First-principles data

SrMnIrSi2 (I-4m2) by r²SCAN → unscreened Drude plasma energy 3.58 eV, unscreened plasma energy (minimum over polarisation directions) 3.44 eV, lowest plasmon energy 16.10 eV, solar absorptivity of the opaque material 51 %, visible transmittance T_vis at a film thickness of 10 nm 29 %, width of the hyperbolic region 0.00 eV